Calculated properties

| Formula | Case | Method | Remark | Result |
|---|---|---|---|---|
| pristine Cu(111) | tricarbonyl(trimethylenemethane)ruthenium adsorbed on a full inhibitor layer of 2,2,6,6-tetramethyl-3,5-heptanedione (enol) (bound by Hthd → C11H19O2* + ½ H2; 1.3 per nm²), less one molecule per cell,, 1.48 nm² cell, gas at 10 Pa | transition-state theory on r²SCAN+rVV10 | not checked against measurements; the inhibitors move aside, over an unknown barrier; with estimated vibrations | lg θeq for molecular adsorption at 250 °C, with no reactions considered -1.8 |
| amorphous Si3N4 with 4.3 NH2 and 4.3 NH per nm², carrying the product of N-H* + MoO2(acac)2 → N-MoO2(acac)* + Hacac | reaction MoO2(acac)* + H2 → MoHO2* + Hacac, 2.33 nm² cell, gas at 10 Pa | transition-state theory on optB88-vdW//r²SCAN+rVV10 | not checked against measurements; its edge-sharing tetrahedra may be unusually reactive; one patch of a glass that a learned potential made; the precursor's own reaction is doubtful; the reference surface relaxed to a lower form; the slab has a lower form | activation energy for reaction out of the adsorbed state from the Arrhenius equation at 250 °C 1.37 eV; common logarithm of the forward reaction rate coefficient (per second, from the adsorbed state) at 250 °C -3.1; log10 of the reverse rate constant in s⁻¹ at 250 °C 10.7; log10 of the reaction probability at 250 °C -15.6 |